the (001) CeRu₂P₂ surface (I4/mmm) (outermost layer half a plane of Ce, subsurface P) was studied in r2SCAN meta-GGA, where its surface energy equals 1.17 J m⁻².
Within r²SCAN+U, the (01-1) SrZnCr(PO₄)₂ surface (P-1) (outermost layer 2 O, subsurface O and Cr) is found to have a surface energy of 0.50 J m⁻².
The (100) surface of CaZrSiO5 (C2/c) (ending in O over O and CaZrSiO) was studied in r2SCAN meta-GGA, where its surface energy equals 0.88 J m⁻².
Within r2SCAN meta-GGA, the (110) Li₂PdSb surface (F-43m) (outermost layer Li₂PdSb, subsurface Li₂PdSb) is found to have a surface energy of 0.76 J m⁻².
Within r2SCAN meta-GGA, the (001) SmCu₂Ge₂ surface (I4/mmm) (outermost layer half a plane of Sm, subsurface Ge) is found to have a surface energy of 1.53 J m⁻².
Within r2SCAN meta-GGA, the (0001) dolomite-type SrSn(BO₃)₂ surface (outermost layer half a plane of Sr, subsurface BO₃) is found to have a surface energy of 1.06 J m⁻².
the (110) Ga₂TeSe₄ surface (I4/m) (outermost layer half a plane of Te, subsurface Se) was studied in r²SCAN+rVV10, where its surface energy equals 0.37 J m⁻².
Within r²SCAN+rVV10, the (100) Ba₂LaInTe₅ surface (Cmc2₁) (outermost layer half a plane of Ba₂LaInTe₅, subsurface Ba₂LaInTe₅) is found to have a surface energy of 0.71 J m⁻².
Within r2SCAN meta-GGA, the (20-1) Sc₃NiSi₃ surface (C2/m) (outermost layer Sc, subsurface ScSi) is found to have a surface energy of 1.26 J m⁻².
Within r²SCAN+rVV10, the (110) surface of Cs9GaO4 (I4/mcm) (ending in half a plane of Cs over Cs) is found to have a surface energy of 0.11 J m⁻².
The (0001) surface of B6P (R-3m) (ending in 3 B over P, 3 B and 3 B) was studied in r2SCAN meta-GGA, where its surface energy equals 3.00 J m⁻².
Within r2SCAN meta-GGA, the (10-10) NiPtIrO₆ surface (P-31c) (outermost layer PtO₂ (out of PtIrO₄), subsurface IrO₂ (out of PtIrO₄) and Ni₂O₄) is found to have a surface energy of 1.53 J m⁻².
Within r2SCAN meta-GGA, the (102) surface of MgGa2SiN4 (I-42m) (ending in MgGa2SiN4 over MgGa2SiN4) is found to have a surface energy of 2.18 J m⁻².
Within r2SCAN meta-GGA, the (0001) Ba₃Y₄O₉ surface (R32) (outermost layer Y, subsurface 3 O) is found to have a surface energy of 1.35 J m⁻².
the (111) Rb₂SbBr₆ surface (Fm-3m) (outermost layer RbBr₃, subsurface Sb) was studied in r²SCAN+rVV10, where its surface energy equals 0.15 J m⁻².
Within r2SCAN meta-GGA, the (001) Sr₂Cu(AsO₄)₂ surface (C2/m) (outermost layer O, subsurface O and Sr) is found to have a surface energy of 0.39 J m⁻².
the (12-1) PdS₂O₇ surface (P2₁/c) (outermost layer half a plane of O, subsurface 2 O, half a plane of O and SO₂) was studied in r2SCAN meta-GGA, where its surface energy equals 0.35 J m⁻².
Within r2SCAN meta-GGA, the (110) Ag₂ZnSiSe₄ surface (I-4) (outermost layer half a plane of AgZn, subsurface Se) is found to have a surface energy of 0.46 J m⁻².
The (110) surface of Ca2BiVO6 (Cmc21) (ending in O over CaO) was studied in r2SCAN meta-GGA, where its surface energy equals 0.67 J m⁻².
the (20-1) Mn₂TaSe₆ surface (C2/m) (outermost layer 2 Se, subsurface Se) was studied in r²SCAN+rVV10, where its surface energy equals 0.18 J m⁻².
Within r²SCAN+rVV10, the (001) SrCoSi surface (P4/nmm) (outermost layer Sr, subsurface Si) is found to have a surface energy of 0.44 J m⁻².
the (10-11) Rb₃Sc₂Cl₉ surface (R-3c) (outermost layer Cl (out of RbCl₃), subsurface RbCl₂ (out of RbCl₃), Sc, Cl, RbCl, Cl, Sc, RbCl₃, RbCl₃ and Sc) was studied in r²SCAN+rVV10, where its surface energy equals 0.24 J m⁻².
The (10-10) surface of Ca3Al3TaSi2O14 (P321) (ending in O over Ca) was studied in r2SCAN meta-GGA, where its surface energy equals 1.15 J m⁻².
Within r2SCAN meta-GGA, the (101) surface of CuAl (Pmma) (ending in Al over Cu) is found to have a surface energy of 1.30 J m⁻².